Calculations on ordered Ga₀.₆Al₀.₄As₀.₂Sb₀.₈ (Imm2) with DFT-PBEsol yield a computed smallest direct gap of 0.263 eV.